r²SCAN gives the 180° domain wall on (110) in tetragonal KNbO3 (at -2% biaxial strain across the polar axis) (remark: the same calculation in r2SCAN+rVV10 missed its lab check) a 2ξ (tanh wall profile) of 2.9 Å.
GGA-PBEsol gives the (110) boundary between ferroelectric domains with polarizations 180° apart in tetragonal PbTiO3 (equibiaxial strain of -2% transverse to the polar axis) (remark: the same calculation in r2SCAN+rVV10 missed its lab check) a 2ξ (tanh wall profile) of 2.3 Å.
GGA-PBEsol predicts that the (11-20)-oriented 180° wall in LiTaO3 (R3c) (Y wall, both axes perpendicular to the polar direction strained by -1%) has a 2ξ (tanh wall profile) of 2.8 Å.